Q: What does r²SCAN give for Ga<sub>3</sub>AlAs<sub>2</sub>P<sub>2</sub> (space group #35)?
A: The ρ is 4.320 g/cm³, the average nearest-neighbour interatomic distance is 2.395 Å, the cell parameter a is 7.864 Å, the b lattice parameter is 7.867 Å, the lattice constant c is 5.566 Å and the average distance from the As site to its 4 nearest neighbors is 2.436 Å.

Task: estimate the MS1 result for BeHF (space group #24) (-3% equibiaxial strain in (100)).
Answer: cell volume per atom 10.2 Å^3/atom

Task: estimate the GGA-PBEsol result for ScPt3Al2 (space group P4/mmm) (on the lattice of ScIr3Al2).
Answer: out-of-plane (c-axis) ρλ product 16.03 10⁻¹⁶ Ω m²

Q: What does HSE give for BaAgBr<sub>6</sub> (space group #166)?
A: The average DOS within approximately ±0.2 eV of the Fermi level is 0.241 states/eV per atom.

Task: estimate the GGA-PBEsol result for FePtAl2 (space group P4/mmm).
Answer: Debye temperature Θ<sub>D</sub> from the average sound velocity 437.1 K

Q: What does GGA-PBEsol give for ZrPdTe<sub>4</sub> (space group #164)?
A: The lowest q = 0 optical phonon frequency ν<sub>opt</sub> (minus sign if imaginary) is 30.33 cm-1, the phonon-induced electrical resistivity parallel to the basal plane at 300 K is 33.02 μΩ cm, the phonon-limited resistivity along the c axis at 300 K is 58.77 μΩ cm, the dimensionless electron–phonon coupling λ<sub>el</sub>-ph is 0.294 and the mean free path of electrons at 300 K is 10.92 nm.

Q: What does r²SCAN give for SrPbSe<sub>2</sub> (space group #166)?
A: The cell volume per atom is 30.4 Å^3/atom.

Task: estimate the GGA-PBEsol result for CrMn<sub>2</sub>Ni (space group #225) (+3.6% biaxial strain in (001), no Poisson relaxation) (remark: doubtful).
Answer: average nearest-neighbour interatomic distance 2.504 Å, shortest Mn–X distance (X in the first shell) 2.504 Å and d<sub>max</sub> from Mn to its first coordination shell 2.504 Å

Q: What does SevenNet-l3i5 (machine-learned potential) give for ordered CdSe<sub>0.75</sub>Te<sub>0.25</sub> (space group #65)?
A: The formation energy per atom is -0.42 eV atom⁻¹.

Task: estimate the HSE result for CrCoPd<sub>2</sub> (space group #123) (remark: doubtful: it relaxed to a cell whose proportions differ from the given one's by over 8%).
Answer: cell volume per atom 14.7 Å^3/atom

Task: estimate the r²SCAN result for BaWSe<sub>4</sub> (space group #141) (remark: doubtful).
Answer: mean electronic dielectric constant ε<sub>∞</sub> 5.015 and orientationally averaged refractive index in the long-wavelength limit 2.239

Task: estimate the r²SCAN result for NbSbP2O10 (space group P4mm) (-1.6% biaxial strain in the (001) plane).
Answer: cell parameter a 6.338 Å, lattice constant c 3.968 Å, ρ 4.548 g/cm³, average nearest-neighbour interatomic distance 1.620 Å, shortest Nb–X distance (X in the first shell) 1.770 Å and d<sub>max</sub> from Nb to its first coordination shell 2.198 Å

Q: What does DD-PBE0 give for BeS (space group P-3m1) (-1% biaxial strain in the (0001) plane)?
A: The theoretical band-gap energy is 5.23 eV.
In the lab, unstrained BeS (F-43m) shows a band gap of 5.5 eV.

Task: estimate the TM result for HfPt<sub>2</sub>S<sub>5</sub>Se (space group #156) (remark: doubtful: it includes the strain energy of another functional's geometry).
Answer: formation energy per atom -0.77 eV atom⁻¹

Task: estimate the vdW-DF2 result for AcAg2BSe3S (space group P1).
Answer: formation energy per atom -0.79 eV atom⁻¹

Task: estimate the r²SCAN result for pyrophanite (TiMnO<sub>3</sub>) (space group #148) (remark: not the ground state).
Answer: magnetization M 1.00 μB/atom

Task: estimate the SevenNet-l3i5 (machine-learned potential) result for fluorite-type PtAl2 (space group Fm-3m) (+2.4% uniaxial strain along [111], other dimensions held).
Answer: lowest q = 0 optical phonon frequency ν<sub>opt</sub> (minus sign if imaginary) 179.1 cm-1

Q: What does r²SCAN give for Ta2W3C2N3 (space group P3m1)?
A: The cell volume per atom is 10.6 Å^3/atom.

Q: What does GGA-PBEsol give for Sc<sub>4</sub>MoAl<sub>3</sub> (space group #139)?
A: The elastic modulus C<sub>33</sub> is 132.6 GPa, the elastic modulus C<sub>44</sub> is 79.71 GPa, the Poisson's ratio (Hill) is 0.259, the polycrystalline longitudinal sound velocity is 6.433 km s⁻¹, the polycrystalline transverse sound velocity is 3.668 km s⁻¹ and the Debye temperature Θ<sub>D</sub> from the average sound velocity is 458.2 K.

Q: What does HSE06+D3(BJ) give for TiZrSnS6 (space group Cm)?
A: The bulk modulus B is 45 GPa.

Task: estimate the GGA-PBEsol result for Cs<sub>4</sub>IF<sub>3</sub> (space group #221) (remark: doubtful: the cell and its end members may not have kept one structure).
Answer: ΔH<sub>mix</sub> relative to CsF (Fm-3m) and CsI (Fm-3m) 246.7 meV atom⁻¹

Q: What does GGA-PBEsol give for Zr<sub>2</sub>AlSi<sub>2</sub> (space group #71)?
A: The electron-phonon resistivity at 300 K is 21.9 μΩ cm.

Q: What does r²SCAN give for Ba2Ag5LaSe5S (space group Cm) (-0.5% biaxial strain in the (010) plane)?
A: The cell volume per atom is 26.0 Å^3/atom.

Q: What does GGA-PBEsol give for Ca5B3O9F (space group Cm) (+0.75% uniaxial strain along [010])?
A: The E<sub>strain</sub> is 0.272 meV atom⁻¹ and the uniaxial stress (tension positive) is 0.938 GPa.

Task: estimate the GGA-PBEsol result for AlB4N5 (space group I-4m2) (at 2.5 GPa).
Answer: cell volume per atom 6.6 Å^3/atom

Task: estimate the SevenNet-0 (machine-learned potential) result for Zr<sub>2</sub>CB (space group #51).
Answer: Hill shear modulus 87.73 GPa, E<sub>Hill</sub> 226.6 GPa, Poisson's ratio (Hill) 0.292, polycrystalline longitudinal sound velocity 6.977 km s⁻¹, polycrystalline transverse sound velocity 3.784 km s⁻¹ and Debye temperature Θ<sub>D</sub> from the average sound velocity 522.7 K

Q: What does MACE-MPA-0 (machine-learned potential) give for Pb<sub>2</sub>HfTiO<sub>6</sub> (space group #8)?
A: The formation energy per atom is -2.51 eV atom⁻¹.

Task: estimate the TM result for Cs2Mg2Si2O7 (space group P-31m).
Answer: formation energy per atom -2.50 eV atom⁻¹

Task: estimate the MS-B86bl result for ScZrCu<sub>2</sub> (space group #99).
Answer: formation energy per atom -0.12 eV atom⁻¹

Q: What does HSE give for LaNi<sub>3</sub>Cu<sub>2</sub> (space group #191)?
A: The average DOS within approximately ±0.2 eV of the Fermi level is 0.310 states/eV per atom.

Task: estimate the r²SCAN result for PtAu<sub>2</sub>Cu<sub>9</sub> (space group #164).
Answer: ρ 12.52 g/cm³, average nearest-neighbour interatomic distance 2.607 Å, cell parameter a 5.254 Å, lattice constant c 6.439 Å and average distance from the Pt site to its 12 nearest neighbors 2.613 Å

Q: What does HSE give for LiNbSeO<sub>6</sub> (space group #146)?
A: The theoretical minimum direct energy gap is 3.625 eV.